Computed values

Task: estimate the PBEsol result for a 2D sheet of BiTaSe4.
Answer: work function Φ 5.58 eV

Task: estimate the LDA result for a Sn atom occupying an Al lattice site (site 1 of 4) in ordered AlP0.25As0.75 (space group #160) (biaxial ε∥ = +3% in (0001) ({111} in cubic indices), 1/16 substitution) (remark: doubtful).
Answer: total spin moment ms of the cell 0.007 Bohr magnetons and maximum site-projected spin moment 0.001 Bohr magnetons